## ZnRu₃Hf₄ (P4/mmm), under an applied pressure of 6 GPa
AM05 results
calculated E_g: 0.00 eV